[GLLB-SC] GeLi₂Te₄Tl₂ (Fmm2, No. 42): calculated GLLB-SC band gap = 1.12 eV